Task: estimate the r2SCAN shifted to the HSE06 gap result for GdTbO2Se (P3m1) (remark: 4f levels left out).
Answer: onset of direct absorption at 1 per μm 3.92 eV, theoretical onset above band gap 0.76 eV, onset of direct absorption at 10 per μm 4.58 eV, direct absorption at 589 nm 0.00 per μm and efficiency of an ideal solar cell 0.5 μm thick by direct absorption 0.3 %

Q: What does r²SCAN give for Zn2Pd6B (Fm-3m, no. 225)?
A: The bulk modulus is 169 GPa.

Task: estimate the r2SCAN + SOC result for CsGe (I4_1/acd, no. 142).
Answer: r2SCAN gap with the coupling 1.23 eV

Q: What does r2SCAN+rVV10 give for C7H12CuN5S3 (P2_1/m, no. 11)?
A: The theoretical band gap is 3.3 eV.